Task: estimate the r²SCAN result for an extra Cl atom in amorphous MoN (mean over cells) (remark: not checked against measurements; a site's energy may be too low, if the glass itself settled; a most stable site has a host atom moved to another place, and a lower one may have been missed; the glass itself settled at a site, which makes this unsure; leaves out a cell with no converged saddle; a learned potential made the glass).
Answer: zero-point correction to the activation energy of diffusion 0.01 eV

Q: What does r²SCAN give for an excess chlorine atom in a-Ta4N5 (mean over cells) (remark: not checked against measurements; a most stable site has a host atom moved to another place, and a lower one may have been missed; the glass itself settled at a site, which makes this unsure; an unconverged hop may be higher; leaves out a cell with no converged saddle; a learned potential made the glass)?
A: The zero-point correction to the activation energy of diffusion is -0.01 eV.

Task: estimate the r²SCAN result for an excess nitrogen atom in a-W2N (mean over cells) (remark: not checked against measurements; the glass itself settled at a site, which makes this unsure; the glass itself settled at a saddle, which makes this unsure; leaves out a cell with no converged saddle; exchange with the host's own atoms wasn't searched, and may be easier; a learned potential made the glass).
Answer: zero-point correction to the activation energy of diffusion -0.02 eV